Compound	System	Functional	Remark	Result
strained SiO₂ etching by H₂PO₄⁻(aq) (ring cluster Si(OH)₂O(SiH₂O), Si-O bond broken at Si(OH)₂-O)	1 M etchant, 3 more waters treated explicitly, associative channel	ωB97M-V/SMD//B3LYP-D4	this method missed its lab check	gas-phase electronic energy component of the Gibbs free energy of activation at 25 °C 21.8 kJ mol⁻¹; continuum solvation contribution to the Gibbs energy of activation at 25 °C -8.1 kJ mol⁻¹; ΔZPVE term in ΔG‡ (25 °C) -3.2 kJ mol⁻¹; ΔH_therm contribution to ΔG‡(25 °C) -0.4 kJ mol⁻¹; -TΔS term in the Gibbs free energy barrier at 25 °C 0.3 kJ mol⁻¹
fluorinated cubic bixbyite In₂O₃(111) with 3.4 bridging F/nm²	recoil ejection of O from the surface, O recoil perpendicular to and away from the surface, site 0.63 Å below the outermost atom, 3 O–In surface bonds, cell area 1.78 nm², 0 K	r2SCAN molecular dynamics	not checked against measurements; from the kinematics of one elastic head-on hit from behind, so not a sputtering threshold	lowest helium-ion bombardment energy capable of producing the threshold recoil 10.6 eV; lowest neon-ion bombardment energy capable of producing the threshold recoil 6.87 eV; lowest argon-ion bombardment energy capable of producing the threshold recoil 8.30 eV; lowest krypton-ion bombardment energy capable of producing the threshold recoil 12.6 eV; lowest xenon-ion bombardment energy capable of producing the threshold recoil 17.5 eV; threshold electron energy for knock-on ejection 47.2 keV